ωB97X-D3(BJ) predicts that gaseous AuI⁺ (doublet, cation of: gold monoiodide) has a zero-point energy of 0.012 eV and a harmonic wavenumber of 194 cm-1.
ωB97X-D3(BJ) gives gaseous MoO2MeCl⁺ (doublet, rearranged, cation of: chloro(methyl)dioxomolybdenum) a zero-point energy of 1.273 eV, a lowest harmonic wavenumber of 51 cm-1 and a highest harmonic wavenumber of 3204 cm-1.
ωB97X-D3(BJ) predicts that gaseous CoHF2⁻ (quartet, anion of: difluorohydridocobalt) has a zero-point energy of 0.209 eV.
ωB97X-D3(BJ) gives gaseous ZnCpCl (name: chloro(cyclopentadienyl)zinc) a zero-point energy of 2.314 eV.
ωB97X-D3(BJ) gives gaseous ZrF4(NH3) (name: amminetetrafluorozirconium) a zero-point energy of 1.270 eV.
ωB97X-D3(BJ) gives gaseous SnH2(NH2)⁻ (singlet, anion of: amidodihydridotin) a zero-point energy of 0.976 eV, a lowest harmonic wavenumber of 187 cm-1 and a highest harmonic wavenumber of 3589 cm-1.
ωB97X-D3(BJ) gives gaseous Ta(O)H⁻ (doublet, anion of: hydridooxotantalum) a zero-point energy of 0.188 eV.
ωB97X-D3(BJ) predicts that gaseous B2Cl4⁺ (doublet, cation of: diboron tetrachloride) has a zero-point energy of 0.350 eV, a lowest harmonic wavenumber of 45 cm-1 and a highest harmonic wavenumber of 1176 cm-1.
ωB97X-D3(BJ) predicts that gaseous SiF2(NEtMe)⁺ (singlet, cation of: (ethylmethylamido)difluorosilicon) has a zero-point energy of 3.253 eV.
ωB97X-D3(BJ) predicts that gaseous GaMe(NMe3) (name: methyl(trimethylamine)gallium) has a zero-point energy of 4.282 eV.
ωB97X-D3(BJ) predicts that gaseous Al(nPr)Cl2⁻ (doublet, anion of: dichloro(propyl)aluminium) has a zero-point energy of 2.609 eV.
ωB97X-D3(BJ) predicts that gaseous Si(OH)2(OMe)⁺ (singlet, cation of: dihydroxo(methoxo)silicon) has a zero-point energy of 1.980 eV.
ωB97X-D3(BJ) gives gaseous Nb(NMe2)3 (name: tris(dimethylamido)niobium) a zero-point energy of 6.671 eV.
ωB97X-D3(BJ) gives gaseous B(CF3)2 (name: bis(trifluoromethyl)boron) a zero-point energy of 0.838 eV.
ωB97X-D3(BJ) gives gaseous CF3COMe (name: 1,1,1-trifluoroacetone) a zero-point energy of 1.681 eV.
ωB97X-D3(BJ) predicts that gaseous YF3⁺ (doublet, cation of: yttrium trifluoride) has a zero-point energy of 0.130 eV.
ωB97X-D3(BJ) gives gaseous SnH2Me2 (name: dihydridodimethyltin) a zero-point energy of 2.349 eV.
ωB97X-D3(BJ) predicts that gaseous SiF2ClI⁺ (doublet, cation of: chlorodifluoroiodosilane) has a zero-point energy of 0.247 eV, a lowest harmonic wavenumber of 81 cm-1 and a highest harmonic wavenumber of 1071 cm-1.
ωB97X-D3(BJ) gives gaseous VCl4⁻ (triplet, anion of: vanadium tetrachloride) a zero-point energy of 0.132 eV, a lowest harmonic wavenumber of 89 cm-1 and a highest harmonic wavenumber of 419 cm-1.
ωB97X-D3(BJ) predicts that gaseous GaCl2(NC4H8)⁻ (doublet, anion of: dichloro(pyrrolidino)gallium) has a zero-point energy of 3.291 eV.
ωB97X-D3(BJ) gives gaseous AlMe2 (name: dimethylaluminium) a zero-point energy of 1.908 eV.
ωB97X-D3(BJ) predicts that gaseous InH⁺ (doublet, cation of: indium monohydride) has a zero-point energy of 0.076 eV and a harmonic wavenumber of 1226 cm-1.
ωB97X-D3(BJ) predicts that gaseous GaHBr2 (name: dibromohydridogallium) has a zero-point energy of 0.240 eV.
ωB97X-D3(BJ) gives gaseous SiMe3F⁺ (doublet, cation of: fluorotrimethylsilane) a zero-point energy of 3.020 eV.
ωB97X-D3(BJ) predicts that gaseous V(NEtMe)2⁺ (triplet, cation of: bis(ethylmethylamido)vanadium) has a zero-point energy of 6.048 eV.
ωB97X-D3(BJ) predicts that gaseous RuOI (name: iodooxoruthenium) (remark: a ground state's spin is unsure) has a zero-point energy of 0.086 eV.
ωB97X-D3(BJ) gives gaseous CH2Br⁺ (singlet, cation of: bromomethyl radical) a zero-point energy of 0.674 eV.
ωB97X-D3(BJ) predicts that gaseous Ir(thd)⁺ (doublet, cation of: (2,2,6,6-tetramethyl-3,5-heptanedionato)iridium) has a zero-point energy of 7.765 eV.
ωB97X-D3(BJ) predicts that gaseous PFCl2 (name: dichlorofluorophosphine) has a zero-point energy of 0.170 eV.
ωB97X-D3(BJ) predicts that gaseous RhClBr2⁺ (quartet, cation of: dibromochlororhodium) (remark: a ground state's spin is unsure; the ion may have a lower form) has a zero-point energy of 0.086 eV.
ωB97X-D3(BJ) gives gaseous CoCp(CO)(NH3)⁺ (doublet, cation of: ammine(carbonyl)(cyclopentadienyl)cobalt) a zero-point energy of 3.625 eV.
ωB97X-D3(BJ) gives gaseous LaCl2(NHMe)⁻ (doublet, anion of: dichloro(methylamido)lanthanum) a zero-point energy of 1.465 eV.